Calculated properties

formula	case	theory	remark	initial-state O 1s binding-energy shift (relative to its element's mean in the defect-free film) [eV]	initial-state O 1s binding-energy shift (relative to the same atom without the defect) [eV]
amorphous Ga-Zn oxide (Ga:Zn = 1:2)	O atom (bonded to 2 Ga and 1 Zn; 3.82 Å from the defect) at interstitial H (charge +1; as a hydroxyl; nearest metals Ga at 2.4 Å, Zn at 2.5 Å, Zn at 2.5 Å, Zn at 2.7 Å and Zn at 2.7 Å)	DFT (r2SCAN)	not checked against measurements; a learned potential made the glass; includes a lasting rearrangement of the glass; without the cell's charged background, about 0.2 eV higher per unit of positive charge; with the core hole its sign may differ	-0.11	-0.03
amorphous indium-gallium oxide (2:1 In:Ga)	O atom (bonded to 1 In and 2 Ga; 3.24 Å from the defect) at an O vacancy (charge 0; the missing O was bonded to 1 In and 2 Ga; nearest metals In at 1.8 Å, Ga at 1.8 Å, Ga at 2.7 Å, Ga at 3.0 Å and In at 3.6 Å)	DFT (r2SCAN)	not checked against measurements; a learned potential made the glass; the structure isn't a minimum in HSE06; it may ionize in a larger cell; with the core hole its sign may differ	-0.94	-0.38